First-principles data

| formula | symmetry | system | method | result |
|---|---|---|---|---|
| InGaS2 | P-6m2 | - | PBE+D3(BJ) | electron effective mass m* 0.17 m_e |
| B2NP | R3m | +1% biaxial strain in the (0001) plane | DFT (PBE) | calculated electronic band gap 0.61 eV |